DFT results

La5YSe6 in C2/m / r2SCAN+rVV10 / lightness (L*) 61 / redness (a*) 1 / b* (CIELAB color) 23 / metric chroma C*ab 23
Pt2TaGa in P4/mmm / r2SCAN meta-GGA / lightness (L*) 76 / redness (a*) 3 / b* (CIELAB color) 4 / metric chroma C*ab 5
BaSrMgZn in P4mm / r2SCAN meta-GGA / lightness (L*) 81 / redness (a*) -5 / b* (CIELAB color) 1 / metric chroma C*ab 5
Pd2CuZn8 in P-1 / r2SCAN meta-GGA / lightness (L*) 84 / redness (a*) -1 / b* (CIELAB color) 4 / metric chroma C*ab 4
BaYIn in P4/nmm / r2SCAN meta-GGA / lightness (L*) 75 / redness (a*) -2 / b* (CIELAB color) 3 / metric chroma C*ab 4
Ca2MgCu3 in P63/mmc / r2SCAN meta-GGA / lightness (L*) 90 / redness (a*) -2 / b* (CIELAB color) 19 / metric chroma C*ab 19
Sr2Mg3Rh2 in C2/m / r2SCAN meta-GGA / lightness (L*) 79 / redness (a*) 1 / b* (CIELAB color) 3 / metric chroma C*ab 3
BaCa2Si6 in Immm / r2SCAN meta-GGA / lightness (L*) 70 / redness (a*) -1 / b* (CIELAB color) 2 / metric chroma C*ab 2